Computed values

Formula & Symmetry & Case & Method & Result \\
\hline
monoclinic HfO2 & P21/c & Lu on Hf's site next to interstitial Cu, charge +1, spin 1/2, about C1 symmetry, nucleus: Hf with 7 O at 2.05 to 2.20 Å and 1 Cu at 2.55 Å, 2.55 Å from the atom with the most spin & DFT-HSE06 & spin-up minus spin-down electron count in the atom's Voronoi cell -0.005 electrons; d-projected spin magnetization within the atom's PAW sphere -0.004 electrons \\
β-silicon carbide & - & magnesium replacing silicon, 3C polytype, charge +1, spin 3/2, about Td symmetry, nucleus: Si with 4 C at 1.86 to 1.89 Å, 1.86 Å from the atom with the most spin, mean of 12 alike & DD-PBE0 on HSE06 geometries & spin-up minus spin-down electron count in the atom's Voronoi cell 0.005 electrons \\